{"compound": "MnPt2Zn", "space_group": "R-3m", "method": "r²SCAN", "ΔEf [eV per atom]": -0.63}
{"compound": "NbNi5", "space_group": "C2/m, monoclinic", "method": "r2SCAN+rVV10", "remark": "doubtful: it includes the strain energy of another functional's geometry", "ΔEf [eV per atom]": -0.15}